First-principles data

Mg_In near the a-HfO2/a-In3GaZn2O8 interface, 3.2 angstroms inside the In3GaZn2O8 (amorphous) from interface 1 by TASK (remark: one site in one model; one charge is only metastable; the glass itself may hold the carrier; the same calculation in HSE06 missed its lab check) => E(0/-1) − EV, with EV of amorphous In3GaZn2O8 -0.21 eV
O-deficient site (V_O) with added S close to the a-Al2O3/a-In3GaZn2O8 interface, 0.4 angstroms inside the In3GaZn2O8 (amorphous) from interface 1 by HISS (remark: one site in one model; the glass itself may hold the carrier; the passivant doesn't stay bonded at the defect; includes a wider rearrangement of the stack; an unsure charge correction; the same calculation in HSE06 missed its lab check) => E(+4/+2) − EV, with EV of amorphous In3GaZn2O8 2.58 eV, E(+4/0) − EV, with EV of amorphous In3GaZn2O8 2.57 eV